{"formula": "free-standing (001) slab of polar orthorhombic (Pca21) HfO₂ with 12 cation layers", "case": "polar axis c, with 2 H2O taken up on each face and 1 × (H⁺ taken off on the positive face and H⁺ added on the negative face) per 26 Å² cell", "xc": "r2SCAN+rVV10", "remark": "not checked against measurements", "spacing between cation layers 1 and 2 (counted from the polarization's positive face) [Å]": 2.514, "spacing between cation layers 2 and 3 (counted from the polarization's positive face) [Å]": 2.506, "spacing between cation layers 3 and 4 (counted from the polarization's positive face) [Å]": 2.515, "spacing between cation layers 4 and 5 (counted from the polarization's positive face) [Å]": 2.516, "spacing between cation layers 5 and 6 (counted from the polarization's positive face) [Å]": 2.517, "spacing between cation layers 6 and 7 (counted from the polarization's positive face) [Å]": 2.518}